At the r2SCAN+rVV10 level, bis(ethylcyclopentadienyl)ruthenium adsorbed on bare Mo(110) (1.12 nm² cell) (remark: the adsorbed molecule has a nearly broken bond) shows a closest approach of the molecule's Ru to any surface Mo atom of 2.55 Å, a closest approach of the molecule's C to any surface Mo atom of 2.07 Å, a closest approach of the molecule's H to any surface Mo atom of 1.93 Å, a maximum adsorption-induced Ru–C bond stretching in the molecule of 91 % and a Q_Bader(adsorbate) of -2.13 e.